When Na4MgCr3O12 (P-3) (temperature: 300) is calculated with Boltzmann equation in PET-MAD, on a structure that the potential relaxed and DFT didn't, the average phonon linewidth-to-frequency ratio at 300 K from the Boltzmann transport equation with a machine-learned interatomic potential is 13.3 %.